FePd₅S (P4/mmm, no. 123); DFT (r2SCAN); shear modulus: 52.1 GPa; Young's modulus: 141 GPa; Poisson ratio: 0.36; density: 9.83 g/cm³; hydrostatic bulk modulus: 163 GPa; universal anisotropy index: 0.41
Ruddlesden-Popper Sr3Fe2O6 (I4/mmm); r2SCAN+U; shear modulus: 60.2 GPa; Young's modulus: 155 GPa; Poisson ratio: 0.29; density: 5.14 g/cm³; hydrostatic bulk modulus: 121 GPa; universal anisotropy index: 0.89
FMnP (P1̄, no. 2); DFT (r2SCAN); shear modulus: 22.8 GPa; Young's modulus: 60.6 GPa; Poisson ratio: 0.33; density: 3.64 g/cm³; hydrostatic bulk modulus: 57.0 GPa; universal anisotropy index: 1.7
YRhO3 (Pnma); DFT (r2SCAN); shear modulus: 77.6 GPa; Young's modulus: 207 GPa; Poisson ratio: 0.33; density: 6.99 g/cm³; hydrostatic bulk modulus: 201 GPa; universal anisotropy index: 0.89
AgF₂O₂Ta (P2₁/m, no. 11); DFT (r2SCAN); shear modulus: 22.9 GPa; Young's modulus: 61.8 GPa; Poisson ratio: 0.35; density: 6.90 g/cm³; hydrostatic bulk modulus: 55.2 GPa; universal anisotropy index: 3.2
Ca₂HfN₄Nb (P2/m, no. 10); DFT (r2SCAN); shear modulus: 147 GPa; Young's modulus: 352 GPa; Poisson ratio: 0.20; density: 6.77 g/cm³; hydrostatic bulk modulus: 193 GPa; universal anisotropy index: 0.05
Al₈Ca₃Mg (R3m, no. 160); DFT (r2SCAN); shear modulus: 36.9 GPa; Young's modulus: 92.3 GPa; Poisson ratio: 0.25; density: 2.43 g/cm³; hydrostatic bulk modulus: 62.1 GPa; universal anisotropy index: 0.04
Ti5Zn2In (I4/mmm); DFT (r2SCAN); shear modulus: 58.8 GPa; Young's modulus: 150 GPa; Poisson ratio: 0.27; density: 5.98 g/cm³; hydrostatic bulk modulus: 110 GPa; universal anisotropy index: 1.7
Bi₂InO₆Sr (R3, no. 146); DFT (r2SCAN); shear modulus: 28.4 GPa; Young's modulus: 78.5 GPa; Poisson ratio: 0.38; density: 7.67 g/cm³; hydrostatic bulk modulus: 107 GPa; universal anisotropy index: 1.1
HfP₂Sc₂ (P4/mbm, no. 127); DFT (r2SCAN); shear modulus: 80.2 GPa; Young's modulus: 195 GPa; Poisson ratio: 0.22; density: 6.14 g/cm³; hydrostatic bulk modulus: 114 GPa; universal anisotropy index: 0.05
AsAu (P4₂/mmc, no. 131); DFT (r2SCAN); shear modulus: 14.4 GPa; Young's modulus: 40.8 GPa; Poisson ratio: 0.42; density: 9.31 g/cm³; hydrostatic bulk modulus: 82.2 GPa; universal anisotropy index: 5.9
CsF₄MgRb (I4mm, no. 107); DFT (r2SCAN); shear modulus: 18.2 GPa; Young's modulus: 47.3 GPa; Poisson ratio: 0.30; density: 4.34 g/cm³; hydrostatic bulk modulus: 37.8 GPa; universal anisotropy index: 1.7
AlAu₄Mg₂Sr (R3̄m, no. 166); DFT (r2SCAN); shear modulus: 26.5 GPa; Young's modulus: 70.3 GPa; Poisson ratio: 0.33; density: 9.54 g/cm³; hydrostatic bulk modulus: 64.0 GPa; universal anisotropy index: 1.1
C₂₈H₂₂Cd₃O₂₀P₄ (P1̄, no. 2); r2SCAN+rVV10; shear modulus: 11.7 GPa; Young's modulus: 30.2 GPa; Poisson ratio: 0.29; density: 2.37 g/cm³; hydrostatic bulk modulus: 12.0 GPa; universal anisotropy index: 14
C₆H₂₁BN₃P (Cc, no. 9); r2SCAN+rVV10; shear modulus: 4.9 GPa; Young's modulus: 12.7 GPa; Poisson ratio: 0.29; density: 1.14 g/cm³; hydrostatic bulk modulus: 10.1 GPa; universal anisotropy index: 1.3
OsSiZr (Pnma, no. 62); DFT (r2SCAN); shear modulus: 110 GPa; Young's modulus: 281 GPa; Poisson ratio: 0.28; density: 10.6 g/cm³; hydrostatic bulk modulus: 213 GPa; universal anisotropy index: 0.31